Simulation summary

According to PET-MAD-S 1.6 (machine-learned potential), CuAu2La2 (C2/m) has a bulk modulus of 63 GPa.
At the LAK level, zirconium triselenide (ZrSe3) (P21/m) shows a median energy of the optical transitions of 4.534 eV.
According to DFT (r2SCAN), TiNb3CN3 (P3m1) (-2.4% uniaxial strain along [11-20]) has a lattice constant a of 3.038 Å, a lattice constant c of 10.79 Å, a density of 7.431 g/cm³, a mean distance to the nearest neighbour of 2.172 Å, a shortest distance from Nb to its first shell of neighbours of 2.170 Å and a longest distance from Nb to its first shell of neighbours of 2.299 Å.
At the SevenNet-0 (machine-learned potential) level, CsPH (P1) (remark: doubtful: it relaxed to a cell whose proportions differ from the given one's by over 8%) shows a volume of 35 Å³/atom.
According to DFT (PBEsol), Sn3Au4La (P4/mmm) has a density of states within about 0.2 eV of the Fermi level of 0.407 states/eV per atom.
At the hybrid DFT (HSE06) level, CuCaAs (P-62m) shows a theoretical smallest direct gap of 0.252 eV.
According to TASK, Y5Ga3N8 (C222) (on the lattice of Sc5Ga3N8) has a median energy of the optical transitions of 7.964 eV.
According to DFT (PBEsol), Sc4AlN5 (I4/m) has a formation energy of -1.9 eV/atom.
Experiment gives U3O8 (phase not stated) a density of 8.38 g/cm³ (298 K, orthorhombic). According to DFT (PBEsol), triuranium octoxide (U3O8) (P-62m) (relaxed from orthorhombic Amm2) has a density of 8.566 g/cm³, a mean distance to the nearest neighbour of 2.105 Å, a lattice constant a of 6.760 Å, a lattice constant c of 4.124 Å and a shortest distance from U to another atom of 2.063 Å.
At the SG4 level, Sc2CoIn8 (P4/mmm) shows a volume of 21 Å³/atom.
According to SCAN, Al2Ir3Mo (P4/mmm) (remark: doubtful: it includes the strain energy of another functional's geometry) has a formation energy of -0.9 eV/atom.
According to AM05, Hf6ZrTiAs2 (P4/mmm) has a density of states within about 0.2 eV of the Fermi level of 1.017 states/eV per atom.
According to DFT (r2SCAN), NaKRbP (P63mc) has a hole mass (harmonic mean over directions) of 1.118 m_e and a median energy of the optical transitions of 3.391 eV.
At the DFT (r2SCAN) level, Cu3V (Fm-3m) shows a theoretical band gap of 0.0 eV.
According to HLE16, Li9NO3 (Pm-3m) has a hole mass (harmonic mean over directions) of 2.263 m_e and a median energy of the optical transitions of 9.505 eV.
At the HISS level, Fe7InAl4 (P-3m1) shows a density of states within about 0.4 eV of the Fermi level of 0.243 states/eV per atom, a spin polarisation near the Fermi level of -28.93 % and a largest spin moment on one atom of 3.018 μB.